VRh (space group P2/m), +2% biaxial strain in the (001) plane; r2SCAN+SOC; computed energy gap 0.00 eV
orthorhombic AlRuGa (space group Cmcm); MACE-MPA-0 (machine-learned potential); E_form -0.51 eV/atom
Cu2AuAg6Sn3 (space group C2/m); PET-OMAD-S (machine-learned potential); Debye temperature from elastic wave velocities 175.6 K
hexagonal ZnMoN2 (space group P63/mmc), -1.5% biaxial strain in the (10-10) plane; TM; strain energy Es 7.868 meV per atom; average in-plane stress (σxx + σyy)/2 (tensile > 0) -8.509 GPa
tetragonal AuAg (space group I41/amd); r2SCAN; room-temperature resistivity 3.1 μΩ cm
tetragonal CaMnRhP2 (space group I-4m2); mBEEF; near-Fermi-level density of states (DOS, window half-width ≈ 0.2 eV) 0.356 states/eV per atom
rhombohedral CdMg2S2Se (space group R3m), at 2 GPa; r2SCAN; mean atomic volume 23.9 A^3/atom
monoclinic Cd2Ge2AsP2Sb (space group C2); r2SCAN; ρ_calc 5.173 g/cm³; mean nearest-neighbor separation 2.463 Å; cell parameter a 12.76 Å; b-axis length 5.897 Å; lattice constant c 6.037 Å; β (conventional cell) 117.3 °
tetragonal VCrNi8 (space group P4/m), +1.2% biaxial strain in the (001) plane; HSE06; near-Fermi-level density of states (DOS, window half-width ≈ 0.2 eV) 0.526 states/eV per atom; strain energy Es 1.426 meV per atom; average in-plane stress (σxx + σyy)/2 (tensile > 0) 2.074 GPa
tetragonal CaTiNbIr2 (space group I-4m2); PET-OMat-S (machine-learned potential) (remark: without LO-TO splitting); highest-frequency Γ mode without LO–TO splitting 263 1/cm
orthorhombic TaNb3Pt4 (space group Fmm2); LDA; near-Fermi-level density of states (DOS, window half-width ≈ 0.4 eV) 0.812 states/eV per atom
orthorhombic Ta2PdSi2 (space group Immm), on the lattice of Zr2PdSi2; HSE06 (remark: without LO-TO splitting); highest-frequency Γ mode without LO–TO splitting 433 1/cm